First-principles data

## AgCd2GaSe2S2 (Cm)
an optimally tuned hybrid with spin-orbit coupling results
calculated band gap E<sub>g</sub>: 1.40 eV

## CaY<sub>4</sub>Cu<sub>4</sub>Zn (P4/m, no. 83), (201) slab
DFT-r2SCAN results
surface energy σ: 1.18 J/m^2

## Ba<sub>3</sub>FeSi<sub>2</sub>O<sub>8</sub> (C2/m, no. 12), H at an interstitial site
DFT-r2SCAN results
change in cell volume induced by one extra hydrogen atom: 5.0 Å^3
change in total magnetization of the cell upon insertion of one H atom: 0.11 μ_B

## TlMg<sub>3</sub>In<sub>5</sub>Te<sub>12</sub> (I-4, no. 82), Ag at an interstitial site
r²SCAN+rVV10 results
remark: may include the filling of a band
interstitial silver binding energy: -0.24 eV

## CaMgS<sub>2</sub> (R-3m, no. 166)
r²SCAN+rVV10 results
average volume per atom: 20.0 Å3/atom

## Cs<sub>2</sub>Mn<sub>4</sub>Se<sub>5</sub> (I4/m, no. 87)
DFT-HSE06 results
calculated band gap E<sub>g</sub>: 3.27 eV

## Li<sub>2</sub>IrO<sub>3</sub> (P2<sub>1</sub>/m, no. 11)
DFT-r2SCAN results
net magnetization: 0.00 Bohr magnetons per atom

## Cd<sub>2</sub>BeSe<sub>3</sub> (Cmc2<sub>1</sub>, no. 36)
DFT-HSE06 results
calculated band gap E<sub>g</sub>: 2.38 eV